Task: estimate the PET-OMat-S (machine-learned potential) result for a sheet of In2Sb2Te5Se.
Answer: energy of mixing from InSbSe3 and InSbTe3 as such sheets 1.746 meV/atom